First-principles data

- clean Co(0001), surface Co atom (bonded to 9 Co, and to C of the adsorbate; level with the adsorbate-free surface's top heavy atom; one of 2 alike) beside intact adsorbed Mo(C6H6)2, coverage 1.19 per nm²: r2SCAN ΔSCF on r2SCAN+rVV10 geometries (remark: its lab check passed, but had no case like this; partly dissociated, with a bond stretched by over 18%; about the mean of a spin-split line) binding energy offset of the cobalt 2p3/2 photoemission peak from the substrate's own peak -0.09 eV, initial-state contribution to the Co 2p3/2 core-level shift relative to the substrate peak -0.10 eV, final-state contribution to the Co 2p3/2 core-level shift relative to the substrate peak 0.01 eV
- clean W(110), Co atom (bonded to 7 C, and to W of the surface) of intact adsorbed CoCp(CO)2, coverage 0.88 per nm²: PBEsol ΔSCF on r2SCAN+rVV10 geometries (remark: not checked against measurements; at best metastable, as a reacted form is lower; less sure for a transition metal in a compound) core-level Co 2p3/2 binding-energy shift (relative to Co bonded to 7 C in gaseous CoCp(CO)2, after adding the adsorbate-free surface's work function) -2.22 eV
- clean Al(111), Co atom (in C6H5CoO; bonded to 6 C, and to 3 Al of the surface) of the adsorbed product of the step CoCp(CO)2 → Co(C5H5)(CO)* + CO*, coverage 0.91 per nm²: PBEsol ΔSCF on r2SCAN+rVV10 geometries (remark: not checked against measurements; the product may have lower forms; less sure for a transition metal in a compound) core-level Co 2p3/2 binding-energy shift (relative to Co bonded to 7 C in gaseous CoCp(CO)2, after adding the adsorbate-free surface's work function) -3.15 eV